Simulation summary

## YMgPtZn (space group F-43m)
DFT-r2SCAN results
real part of the dielectric function at 633 nm: -7.2
imaginary part of the dielectric function at 633 nm: 5.2